{"compound": "monoclinic InGaB4As6", "space_group": "Cm", "method": "SCAN+rVV10", "remark": "doubtful: it includes the strain energy of another functional's geometry", "energy of mixing from GaB2As3 and InB2As3 in the Imm2 structure [meV/atom]": 10.61}